| Crystal | Symmetry | Case | Method | Remark | Calculated smallest direct gap [eV] | observed |
|---|---|---|---|---|---|---|
| HfMg<sub>2</sub>GeO<sub>6</sub> | R3 | - | HSE06@PBE | - | 5.478 | - |
| Zn<sub>2</sub>Pb<sub>3</sub>MgTe<sub>6</sub> | P3m1 | - | HSEsol | - | 1.188 | - |
| layered lithium niobite | - | ε_[0001] = -2.4%, uniaxial | PBEsol | - | 1.621 | - |
| Zn<sub>3</sub>HgSe<sub>2</sub>Te<sub>2</sub> | Pmm2 | ε_[100] = +0.5%, uniaxial | PBEsol+D3(BJ) | - | 0.326 | - |
| MoSe2 | - | sheet, on the lattice of MoS2 | LDA | - | 1.957 | - |
| ZrLu<sub>2</sub>N<sub>2</sub>S<sub>2</sub> | P-6m2 | - | WC | - | 1.093 | - |
| PbSnZr<sub>2</sub>Ba<sub>4</sub>O<sub>12</sub> | I4/mmm | strained +3.38% in shear between [110] and [001] | HSEsol | - | 2.640 | - |
| PbSi<sub>5</sub>C<sub>6</sub> | P3m1 | - | PBE0@PBE | - | 2.667 | - |
| AgCuO | Cmme | - | HSE06 | doubtful: the step to a band edge, which was taken from another method's bands, may not hold here | 1.554 | - |
| cubic barium metatitanate | - | in the unit cell of PbTiO<sub>3</sub> | LDA | - | 1.848 | unstrained BaTiO3 (Pm-3m): band gap = 3.41 eV (thermal gap from high-temperature equilibrium conductivity (above 600 C), conductivity minimum vs PO2) |
| t-zirconium(IV) oxide | - | +3% biaxial (001) strain at constant perpendicular cell length | GW (G0W0@PBEsol) | - | 5.153 | ZrO2 (tetragonal, P42/nmc): smallest direct gap = 5.87 eV (film, nanostructure, 5 nm layers in Al2O3 nanolaminate, Al2O3 absorption subtracted, optical transmission and reflection) |
| SnMg<sub>2</sub>SiN<sub>4</sub> | I-4 | - | GW (G0W0@PBE) | - | 3.745 | - |
| Cd<sub>2</sub>PI | R3m | -1.5% biaxial (0001) strain at constant perpendicular cell length | PBE+D3(BJ) | doubtful: the gap is so narrow that the bands may be crossed or inverted | 0.110 | - |
| SiGe | P3m1 | +1.6% biaxial strain in the (0001) plane | PBEsol0 | - | 1.420 | - |
| BAl<sub>2</sub>N<sub>3</sub> | Immm | - | GW (G0W0@PBE) | - | 4.468 | - |
| CSi<sub>2</sub>O<sub>6</sub> | C222 | - | AM05+U | - | 6.320 | - |